Simulation summary

* indium gallium oxide (amorphous, 3 In per 1 Ga), In atom (bonded to 6 O; 3.90 Å from the defect) at an O vacancy (charge 0; the missing O was bonded to 4 In; nearest metals In at 1.7 Å, In at 2.2 Å, In at 2.4 Å, In at 2.8 Å and In at 3.3 Å): r²SCAN (remark: such values missed their lab check, which had only other elements; a learned potential made the glass; it may ionize in a larger cell) quadrupole coupling C_Q of ¹¹⁵In -186 MHz, field-gradient asymmetry η 0.53